monoclinic AuGe2Te2 (C2/c, #15) was studied in r2SCAN+rVV10, where its atomic volume equals 25.7 Å³/atom. Within r2SCAN meta-GGA, cubic sodium tetracyanoborate (Fd-3m, #227) is found to have an atomic volume of 20.5 Å³/atom. tetragonal La2YP2 (P4/mbm, #127) was studied in r2SCAN+rVV10, where its atomic volume equals 25.5 Å³/atom. Within r2SCAN+rVV10, Rb8H3Cl4F (R-3m) is found to have an atomic volume of 29.9 Å³/atom. orthorhombic RbGeCl5 (Imm2, #44) was studied in r2SCAN+rVV10, where its atomic volume equals 33.3 Å³/atom. tetragonal Mg2Rh5SnSi2 (P4/mbm, #127) was studied in r2SCAN meta-GGA, where its atomic volume equals 15.3 Å³/atom. C21H14N2O (P21) was studied in r2SCAN+rVV10, where its atomic volume equals 9.8 Å³/atom. Within r2SCAN meta-GGA, tetragonal BaMgInGe2 (I-4m2, #119) is found to have an atomic volume of 25.6 Å³/atom. Within r2SCAN+U+rVV10, Al2VBr8 (C2/c) is found to have an atomic volume of 29.9 Å³/atom. monoclinic Cs3IBr (P21/m, #11) was studied in r2SCAN+rVV10, where its atomic volume equals 63.0 Å³/atom. Within r2SCAN meta-GGA, trigonal CsCrOsO6 (P312, #149) is found to have an atomic volume of 16.8 Å³/atom. Within r2SCAN meta-GGA, Co4MnS8 (C2/m) is found to have an atomic volume of 15.6 Å³/atom. triclinic Li2CeSnCl8 (P-1, #2) was studied in r2SCAN+rVV10, where its atomic volume equals 26.6 Å³/atom. Within r2SCAN meta-GGA, orthorhombic LaAgZn2 (Cmcm, #63) is found to have an atomic volume of 20.9 Å³/atom. Within r2SCAN+rVV10, orthorhombic Ba2GaAsP (Pmmn, #59) is found to have an atomic volume of 30.2 Å³/atom. rhombohedral MgAg12Zn6 (R-3, #148) was studied in r2SCAN meta-GGA, where its atomic volume equals 16.3 Å³/atom. Within r2SCAN meta-GGA, tetragonal Ni2CoAl (I4/mmm, #139) is found to have an atomic volume of 11.2 Å³/atom. Within r2SCAN+rVV10, K2CaSnS4 (I-42m) is found to have an atomic volume of 25.6 Å³/atom. Within r2SCAN+rVV10, orthorhombic Ba2BiMnS5 (Cmc21, #36) is found to have an atomic volume of 26.4 Å³/atom. Within r2SCAN meta-GGA, triclinic Nd6Si4S17 (P-1, #2) is found to have an atomic volume of 23.4 Å³/atom. Within r2SCAN meta-GGA, orthorhombic Na2GaF5 (Cmcm, #63) is found to have an atomic volume of 14.3 Å³/atom. hexagonal SrRh6B4 (P6/mmm, #191) was studied in r2SCAN meta-GGA, where its atomic volume equals 14.1 Å³/atom. hexagonal Mg3RhPt2In3 (P-62m, #189) was studied in r2SCAN meta-GGA, where its atomic volume equals 18.6 Å³/atom. hexagonal Ti2AuN (P63/mmc, #194) was studied in r2SCAN meta-GGA, where its atomic volume equals 13.3 Å³/atom.